DFT results

Calculations on Al1 Pd5 Pt6 (#71) with DFT-r2SCAN yield a zz component of the Al electric-field-gradient tensor in its principal axis system of -0.32 ×10²¹ V/m², an Al-site field-gradient asymmetry parameter of 0.79, a modulus of the aluminum nuclear quadrupole coupling e²Qq/h of 1.13 MHz and an Al NQR frequency ν$_{NQR}$ (highest line) of 0.310 MHz. Calculations on Ba3 In4 Pt4 (#71) with DFT-r2SCAN yield a zz component of the In electric-field-gradient tensor in its principal axis system of -8.05 ×10²¹ V/m², an In-site field-gradient asymmetry parameter of 0.34, a modulus of the indium nuclear quadrupole coupling e²Qq/h of 150 MHz and an In NQR frequency ν$_{NQR}$ (highest line) of 24.8 MHz. Calculations on Mn1 N3 Na4 (#15) with DFT-r2SCAN yield a zz component of the Mn electric-field-gradient tensor in its principal axis system of 9.75 ×10²¹ V/m², a Mn-site field-gradient asymmetry parameter of 0.22, a modulus of the manganese nuclear quadrupole coupling e²Qq/h of 77.8 MHz and a Mn NQR frequency ν$_{NQR}$ (highest line) of 23.1 MHz. With r²SCAN+rVV10, we obtain for Tl4YCl7 (C2/m) a zz component of the Y electric-field-gradient tensor in its principal axis system of 5.64 ×10²¹ V/m² and an Y-site field-gradient asymmetry parameter of 0.57. Calculations on CuReO4 (I41cd) with DFT-r2SCAN yield a zz component of the Cu electric-field-gradient tensor in its principal axis system of -2.32 ×10²¹ V/m², a Cu-site field-gradient asymmetry parameter of 0.90, a modulus of the copper nuclear quadrupole coupling e²Qq/h of 12.3 MHz, a Cu NQR frequency ν$_{NQR}$ (highest line) of 6.96 MHz, a zz component of the Re electric-field-gradient tensor in its principal axis system of -4.34 ×10²¹ V/m² and a Re-site field-gradient asymmetry parameter of 0.25. Calculations on O7 Rb1 Sb1 Zn4 (#186) with DFT-r2SCAN yield a zz component of the Rb electric-field-gradient tensor in its principal axis system of -0.006 ×10²¹ V/m², a Rb-site field-gradient asymmetry parameter of 0.00, a modulus of the rubidium nuclear quadrupole coupling e²Qq/h of 0.018 MHz, a Rb NQR frequency ν$_{NQR}$ (highest line) of 0.009 MHz, a zz component of the Sb electric-field-gradient tensor in its principal axis system of 0.63 ×10²¹ V/m² and a Sb-site field-gradient asymmetry parameter of 0.00. Calculations on Ca3 Ga2 Pt4 (#12) with DFT-r2SCAN yield a zz component of the Ga electric-field-gradient tensor in its principal axis system of 10.7 ×10²¹ V/m², a Ga-site field-gradient asymmetry parameter of 0.31, a modulus of the gallium nuclear quadrupole coupling e²Qq/h of 44.4 MHz and a Ga NQR frequency ν$_{NQR}$ (highest line) of 22.6 MHz. With r²SCAN+rVV10, we obtain for Ag1 Cs1 S4 (#19) a zz component of the Cs electric-field-gradient tensor in its principal axis system of -5.04 ×10²¹ V/m², a Cs-site field-gradient asymmetry parameter of 0.76, a modulus of the cesium nuclear quadrupole coupling e²Qq/h of 0.418 MHz, a Cs NQR frequency ν$_{NQR}$ (highest line) of 0.084 MHz, a zz component of the Ag electric-field-gradient tensor in its principal axis system of -7.45 ×10²¹ V/m² and an Ag-site field-gradient asymmetry parameter of 0.89. With r²SCAN+rVV10, we obtain for ammonium aluminium borohydride (#70) a zz component of the N electric-field-gradient tensor in its principal axis system of -0.025 ×10²¹ V/m², a N-site field-gradient asymmetry parameter of 0.70, a modulus of the nitrogen nuclear quadrupole coupling e²Qq/h of 0.012 MHz, a N NQR frequency ν$_{NQR}$ (highest line) of 0.011 MHz, a zz component of the Al electric-field-gradient tensor in its principal axis system of 1.39 ×10²¹ V/m² and an Al-site field-gradient asymmetry parameter of 0.03. With DFT-r2SCAN, we obtain for In4 Mg3 Sn1 (#12) a zz component of the Sn electric-field-gradient tensor in its principal axis system of -18.3 ×10²¹ V/m² and a Sn-site field-gradient asymmetry parameter of 0.84. Calculations on Ac1 K1 O3 Pd1 (#12) with DFT-r2SCAN yield a zz component of the K electric-field-gradient tensor in its principal axis system of -0.98 ×10²¹ V/m², a K-site field-gradient asymmetry parameter of 0.89, a modulus of the potassium nuclear quadrupole coupling e²Qq/h of 1.44 MHz, a K NQR frequency ν$_{NQR}$ (highest line) of 0.807 MHz, a zz component of the Ac electric-field-gradient tensor in its principal axis system of 11.4 ×10²¹ V/m² and an Ac-site field-gradient asymmetry parameter of 0.67. Calculations on Ag1 O8 Ru1 S2 (#12) with DFT-r2SCAN yield a zz component of the S electric-field-gradient tensor in its principal axis system of -2.70 ×10²¹ V/m², a S-site field-gradient asymmetry parameter of 0.09, a modulus of the sulfur nuclear quadrupole coupling e²Qq/h of 4.53 MHz and a S NQR frequency ν$_{NQR}$ (highest line) of 2.27 MHz.